{"compound": "Co₂Ge", "space_group": "Pnma", "system": "substitutional As on the Ge site (As_Ge), 25% As", "method": "LDA", "D(E) averaged from about 0.4 eV below to about 0.4 eV above E_F [states/eV per atom]": 0.976, "spin polarization near E_F [%]": -28.91, "total magnetization of the cell [μ_B]": 4.077, "maximum spin magnetic moment on a single atom [μ_B]": 0.708}
{"compound": "SrPd₂As₂", "space_group": "I4/mmm", "system": "substitutional La on the Sr site (La_Sr), 1 in 5", "method": "r²SCAN", "D(E) averaged from about 0.4 eV below to about 0.4 eV above E_F [states/eV per atom]": 0.395}
{"compound": "delta-MoN", "space_group": "P6₃mc", "method": "PW91", "D(E) averaged from about 0.4 eV below to about 0.4 eV above E_F [states/eV per atom]": 0.400}
{"compound": "TaWCN", "space_group": "Pmm2", "system": "O substituting for N, under -2% of biaxial strain in the (001) plane (on the ordered crystal's own axes), 25% O", "method": "r²SCAN", "D(E) averaged from about 0.4 eV below to about 0.4 eV above E_F [states/eV per atom]": 0.112}
{"compound": "TiV₃O₈", "space_group": "P2/m", "system": "substitutional Sc on the vanadium site (Sc_V) (site 2 of 2), 16.7% Sc", "method": "r²SCAN", "D(E) averaged from about 0.4 eV below to about 0.4 eV above E_F [states/eV per atom]": 0.275, "spin polarization near E_F [%]": 94.50, "total magnetization of the cell [μ_B]": 4, "maximum spin magnetic moment on a single atom [μ_B]": 0.918}
{"compound": "Hf2CN", "space_group": "P-3m1", "method": "SCAN", "D(E) averaged from about 0.4 eV below to about 0.4 eV above E_F [states/eV per atom]": 0.275}
{"compound": "Sn₂AsP", "space_group": "P4/mmm", "method": "PBE+D3(BJ)", "D(E) averaged from about 0.4 eV below to about 0.4 eV above E_F [states/eV per atom]": 0.341, "ΔH_mix relative to SnP (Fm3̄m) and SnAs (Fm3̄m) [meV/atom]": 15.47, "isotropic shear modulus μ (Hill approximation) [GPa]": 41.34, "isotropic Young's modulus in the Voigt–Reuss–Hill (VRH) scheme [GPa]": 104.6, "ν_H": 0.265, "polycrystalline longitudinal elastic wave velocity v_l [km s⁻¹]": 4.538}
{"compound": "ThSbSe", "space_group": "P4/nmm", "system": "neutral missing Sb atom (v_Sb), 24-atom cell", "method": "r2SCAN+SOC", "D(E) averaged from about 0.4 eV below to about 0.4 eV above E_F [states/eV per atom]": 0.496}
{"compound": "Nb₄VSe₈", "space_group": "P6₃/mmc", "method": "r²SCAN", "D(E) averaged from about 0.4 eV below to about 0.4 eV above E_F [states/eV per atom]": 0.354, "spin polarization near E_F [%]": 16.39, "maximum spin magnetic moment on a single atom [μ_B]": 1.904}
{"compound": "Cr3Ge", "space_group": "Pm-3n", "system": "V substituting for Cr, 4.17% V", "method": "PBEsol", "D(E) averaged from about 0.4 eV below to about 0.4 eV above E_F [states/eV per atom]": 0.729}
{"compound": "face-centered cubic Ir", "system": "substitutional Cu atom (Cu_Ir), 1 in 27", "method": "revPBE", "D(E) averaged from about 0.4 eV below to about 0.4 eV above E_F [states/eV per atom]": 0.963}
{"compound": "Co₃PtSi₄", "space_group": "R3", "system": "substitutional Ni on the Si site (Ni_Si) (next to 6 Co, 1 Pt and 6 Si), 6.25% Ni", "method": "PBEsol", "D(E) averaged from about 0.4 eV below to about 0.4 eV above E_F [states/eV per atom]": 0.375}
{"compound": "PdPt₅Ga₂", "space_group": "I4/mmm", "method": "vdW-DF-C09", "D(E) averaged from about 0.4 eV below to about 0.4 eV above E_F [states/eV per atom]": 0.664}
{"compound": "Nb2W3C2N3", "space_group": "P-6m2", "system": "O substituting for C, 1 in 8", "method": "PBE", "D(E) averaged from about 0.4 eV below to about 0.4 eV above E_F [states/eV per atom]": 0.327}
{"compound": "Fe", "space_group": "Fm3̄m", "system": "neutral interstitial O (Oᵢ), 27-atom cell", "method": "PBEsol", "remark": "doubtful: the cells may be in different spin or electronic states, so their differences needn't come from the stated change", "D(E) averaged from about 0.4 eV below to about 0.4 eV above E_F [states/eV per atom]": 1.399, "spin polarization near E_F [%]": -1.90, "total magnetization of the cell [μ_B]": 3.804, "maximum spin magnetic moment on a single atom [μ_B]": 1.793}
{"compound": "SnC₃Si₈", "space_group": "Cm", "method": "r²SCAN", "D(E) averaged from about 0.4 eV below to about 0.4 eV above E_F [states/eV per atom]": 0.142, "ω_max(Γ) of the simulation cell [cm-1]": 1026}